PBEsol gives Ag6InSn (P4/mmm) (-1% uniaxial strain parallel to [001]) an a-axis lattice constant of 4.174 angstrom, a cell length c of 8.232 angstrom, a density of 10.20 g/cm³, a mean distance to the closest neighbouring atom of 2.927 angstrom, a minimum first-shell distance around In of 2.922 angstrom and a maximum distance from In to its first-shell neighbors of 2.952 angstrom.
SCAN gives TlReS4 (I41/amd) an average volume per atom of 29.8 Å^3/atom.